Crystal & Symmetry & Theory & Remark & Energy of mixing from Ga2S2Te and Ga2S2Se in the I41md structure [meV/atom] \\
\hline
Ga8S8TeSe3 & Pmm2 & r²SCAN+D3(BJ) & doubtful: it includes the strain energy of another functional's geometry & 1.902 \\